Calculated properties

Compound, Space group, Case, Functional, Result
TiGeAs, P4/nmm, spin-orbit: if heavy, "phonons alone in r2SCAN, at 300 K", "phonon-limited resistivity at 300 K 23.89 μΩ cm; mean free path of electrons at 300 K in r2SCAN, with any correction for spin-orbit coupling 7.4 nm"
Bi6UO12, No. 148, -, DFT-HSE06, theoretical band gap 3.31 eV
CsMo3O8, No. 164, -, r2SCAN+U, formation energy -2.08 eV per atom
Cu7Ni2Te12, No. 162, -, DFT-r2SCAN, resistivity at 300 K 80.9 μΩ cm